First-principles data

## tetragonal hafnium germanate [I41/amd]
DFT-HSE06 results
electron effective mass: 0.47 m_e

## Cs2K2Mg4SbAs3 [I4mm]
DFT-PBEsol results
electron effective mass: 0.15 m_e

## trigonal CaMg2Al6C6 [P-31m]
WC results
electron effective mass: 0.43 m_e

## AgLiTe [Pnma]
DFT-r2SCAN results
remark: doubtful
electron effective mass: 0.19 m_e

## trigonal Cu2GaAlO4 [P-3m1]
DFT-r2SCAN results
electron effective mass: 0.56 m_e

## trigonal BeZn2S2Se [P3m1]
M11-L results
electron effective mass: 0.20 m_e

## Mg3SeTe2 [I-4m2]
DFT-PBEsol results
electron effective mass: 0.19 m_e

## trigonal CsAgPbF6 [P312]
r2SCAN+rVV10 results
electron effective mass: 0.96 m_e

## Mg2HgZnTe4 [Pmm2]
DFT-r2SCAN results
electron effective mass: 0.14 m_e

## trigonal Zr3Sn2S5Se5 [P3m1]
HSE06+D3(BJ) results
electron effective mass: 0.45 m_e

## MgCu2SnTe4 [I-42m]
DFT-HSE06 results
remark: doubtful
electron effective mass: 0.12 m_e

## tetragonal BeMg2ZnTe4 [P-42m]
DFT-HSE06 results
remark: doubtful
electron effective mass: 0.20 m_e

## monoclinic cadmium orthostannate [C2/m]
optB88-vdW results
electron effective mass: 0.20 m_e
expt.: Cd2SnO4 (phase not stated): electron mass 0.34 m_e (film, 298 K, degenerate n-type, sputtered, method of four coefficients)

## Be2Ge2PBiAs2 [C2]
SCAN+rVV10 results
remark: doubtful: the gap is so narrow that the bands may be inverted
electron effective mass: 0.36 m_e

## rhombohedral CdMn2TiO6 [R3]
OFR2 results
remark: doubtful
electron effective mass: 2.94 m_e

## Bi4SSe3Te2 [R3m]
DFT (LDA) results
electron effective mass: 0.14 m_e

## SnHfSSe3 [P3m1]
rVV10 results
remark: doubtful: the gap is so narrow that the bands may be inverted
electron effective mass: 0.40 m_e

## orthorhombic Al4AsSb3 [Amm2]
LAK results
electron effective mass: 0.18 m_e

## cubic Sr2AuP [Fm-3m]
mTASK results
electron effective mass: 0.20 m_e

## Sr2BN2Cl [R-3m]
revTPSS results
electron effective mass: 0.42 m_e

## rhombohedral HgHfCl6 [R-3]
TASK results
electron effective mass: 0.74 m_e

## tetragonal Ag2AlBO4 [I-4]
vdW-DF3-opt2 results
electron effective mass: 0.37 m_e

## tetragonal Cd4S2SeTe [P-4m2]
DFT-HSE06 results
electron effective mass: 0.13 m_e

## SrV2O6 [C2/m]
mTASK results
remark: doubtful
electron effective mass: 2.09 m_e